## hexagonal Au2CaIn (P63/mmc, hexagonal)
DFT (PBEsol) results
volume: 21.6 Å3/atom

## Hf2PtSe10Sn2, free-standing 2D crystal
vdW-DF-C09 results
IP: 5.95 eV

## monoclinic MoSe4Ti (C2/m, monoclinic), free-standing 2D crystal, thickness of 2 layers
HSE06+D3(BJ) results
density of electronic states g(E) within roughly 0.2 eV on either side of the Fermi level: 0.292 states/eV per atom

## BaSrSi (Pnma)
DFT (PBEsol) results
remark: without LO-TO splitting
ω_max(Γ): 219 cm-1

## orthorhombic Mg6Sc5Zr3 (Amm2, orthorhombic)
SOGGA11 results
volume: 24.8 Å3/atom

## N2SrTi, (100) slab, thickness of about 10 Å, with substitution of the outermost Ti by Ge
r2SCAN meta-GGA results
calculated minimum direct band gap: 1.097 eV

## trigonal As2Ge2Te5 (P-3m1, trigonal), Cr replacing Ge (Cr_Ge), site fraction 1/8
HSE06 hybrid DFT results
calculated HOMO-LUMO gap: 0.101 eV
total magnetization of the cell: 4 μ_B
highest spin magnetic moment among all atomic sites: 3.693 μ_B

## M-type LuO4Ta, Re replacing Lu (Re_Lu), doped with 12.5% rhenium
HSE06 hybrid DFT results
remark: doubtful: the result may have an error that comes from the set-up or the analysis
highest spin magnetic moment among all atomic sites: 1.225 μ_B

## orthorhombic Ca2Pb(100) slab (Pnma, orthorhombic), thickness t = 11.0 Å
DFT (PBEsol) results
IP: 2.84 eV

## Sn4Hg2Se2STe3 (Pm)
GW (G0W0 from r2SCAN) results
strong-absorption onset (α = 10 μm⁻¹): 1.404 eV
reflectance (589 nm): 51.49 %
RI at 589 nm: 4.218
optical constant k at λ = 589 nm: 2.749
RI at 193 nm: 1.303
optical constant k at λ = 193 nm: 1.659

## rhombohedral Pb5SeSn3Te7 (R3m, rhombohedral)
TPSS results
remark: doubtful: it includes the strain energy of another functional's geometry
formation energy from the elements: -0.40 eV per atom

## MgHg2ZnTe4 (R3m), (11-20) surface, 11.3 Å film
HSE06 hybrid DFT results
EA: 3.91 eV

## monoclinic F6K3Sc (C2/m, monoclinic)
DFT-LDA results
remark: doubtful
mh* (harmonic average over directions): 7.090 m_0

## monoclinic Hf3ScTe8 (C2/m, monoclinic), neutral interstitial Sc (Sc_i), 24-atom supercell, referenced to the pure elements
PET-OMat-S (machine-learned potential) results
remark: doubtful: it includes the strain energy of another functional's geometry
formation energy: -2.23 eV

## tetragonal CoIn2(101) slab (I4/mcm, tetragonal), thickness t = 4.2 Å
TASK results
IP: 3.92 eV

## hexagonal Mo7N8Ti (P-6m2, hexagonal)
r2SCAN+SOC results
density of electronic states g(E) within roughly 0.4 eV on either side of the Fermi level: 0.394 states/eV per atom

## monoclinic GaIn5S3Se3 (Cm, monoclinic), free-standing 2D crystal, 1 layer thick
r2SCAN+D3(BJ) results
calculated band gap: 2.04 eV

## trigonal GeSi11 (P31m, trigonal), neutral Ge-on-Si antisite defect (Ge_Si) (site 4 of 5), supercell size: 36 atoms
r2SCAN meta-GGA results
calculated widest band gap in the vicinity of the Fermi level: 0.603 eV
calculated HOMO-LUMO gap: 0.603 eV

## cubic IrNiSi (F-43m, cubic), Ga replacing Si (Ga_Si), site fraction 1/8
DFT-LDA results
density of electronic states g(E) within roughly 0.4 eV on either side of the Fermi level: 0.482 states/eV per atom

## orthorhombic S2TeZn3 (Imm2, orthorhombic)
SevenNet-0 (machine-learned potential) results
bulk modulus K: 58 GPa

## tetragonal ordered Ta0.375Nb0.625 (P4/mmm, tetragonal), neutral Ta vacancy (V_Ta) (site 2 of 2), supercell size: 32 atoms
r2SCAN meta-GGA results
density of electronic states g(E) within roughly 0.4 eV on either side of the Fermi level: 1.316 states/eV per atom

## tetragonal Ba2F2Fe2OSe2 (I4/mmm, tetragonal), neutral F vacancy (V_F), supercell size: 36 atoms
optPBE-vdW results
density of electronic states g(E) within roughly 0.4 eV on either side of the Fermi level: 0.362 states/eV per atom
spin polarization near the Fermi level: -56.18 %
total magnetization of the cell: 30.98 μ_B
highest spin magnetic moment among all atomic sites: 3.366 μ_B

## Sr2FeO3Cl (P4/nmm), N substituting for O (next to 1 Fe), 8.33% N
r2SCAN meta-GGA results
density of electronic states g(E) within roughly 0.4 eV on either side of the Fermi level: 0.136 states/eV per atom
spin polarization near the Fermi level: 18.74 %
total magnetization of the cell: 18.73 μ_B
highest spin magnetic moment among all atomic sites: 3.982 μ_B

## Cs2Se, (010) slab, thickness of about 10 Å, with substitution of the outermost Cs by Rb
r2SCAN meta-GGA results
IP: 3.01 eV

## monoclinic Cl4Cs2O2U (C2/m, monoclinic), neutral U vacancy (V_U), supercell size: 36 atoms
HSE06 hybrid DFT results
calculated widest band gap in the vicinity of the Fermi level: 1.855 eV
calculated HOMO-LUMO gap: 1.129 eV

## tetragonal Bi2CuPd9 (P4/mmm, tetragonal), neutral Bi vacancy (V_Bi), supercell size: 24 atoms
N12 results
density of electronic states g(E) within roughly 0.4 eV on either side of the Fermi level: 0.867 states/eV per atom

## tetragonal CdGeHgSe4 (I-4, tetragonal), neutral Cd-on-Hg antisite defect (Cd_Hg), supercell size: 35 atoms
HSE06 hybrid DFT results
calculated widest band gap in the vicinity of the Fermi level: 1.672 eV
calculated HOMO-LUMO gap: 1.672 eV

## tetragonal Ir4ScY3(110) slab (P4/mmm, tetragonal), thickness t = 9.3 Å
HSE06 hybrid DFT results
calculated band gap: 0.00 eV

## rhombohedral Cr8Ru5(10-11) slab (R-3m, rhombohedral), thickness t = 3.9 Å
HSE06 hybrid DFT results
remark: doubtful: it includes the strain energy of another functional's geometry
surface energy: 3.07 J m⁻²

## tetragonal Al3Ga2InP6 (P-4m2, tetragonal), neutral Ga-on-Al antisite defect (Ga_Al) (site 1 of 2), 24-atom supercell, referenced to the pure elements
DFT (PBEsol) results
formation energy: 0.34 eV

## Rb5Cl4I (C2/m), (100) surface, 13.7 Å film
DFT (PBEsol) results
IP: 4.40 eV

## GaAlBi2 (R3m), (11-20) surface, 11.2 Å film
HISS results
remark: doubtful: it includes the strain energy of another functional's geometry
surface energy: 0.47 J m⁻²